compound & system & method & remark & result \\
\hline
a free-standing (100) film of 7 cation layers cut from polar orthorhombic (Pca21) Hf0.5Zr0.5O2 & polar axis c, Hf and Zr in alternate planes, bare & PBEsol on r²SCAN+rVV10 geometries & not checked against measurements & surface formation energy (mean of both faces) 1.55 J/m^2; energy above the bulk monoclinic (P21/c) polymorph 406.8 meV per cation; parent-crystal ΔE vs. bulk monoclinic (P21/c) 55.2 meV per cation; vacuum level offset ΔE$_{vac}$ (positive polar face minus negative polar face) -0.22 eV \\
freestanding (101)-oriented tetragonal HfO$_{2}$ (P42/nmc) thin film with a thickness of 5 cation layers & indexing cell: 3.6 × 3.6 × 5.2 Å, surface substitution: 3 O by 2 N, substitutions per face: 1 per 45 Å² cell & r²SCAN on r²SCAN+rVV10 geometries & not checked against measurements; it may have no barrier to the lower form; only metastable & surface formation energy (mean of both faces, relative to the crystal and free NH3 and H2O at 0 K) 3.15 J/m^2; E − E$_{ref}$ (ref.: bulk monoclinic P21/c with isolated NH$_{3}$ and H$_{2}$O at 0 K) 1027.4 meV per cation; substitution energy relative to the bare film per 3 O replaced with 2 N, with NH$_{3}$ as reactant and H$_{2}$O as product (negative if favourable) 5.127 eV; abs. face-to-face vacuum-level offset 0.00 eV \\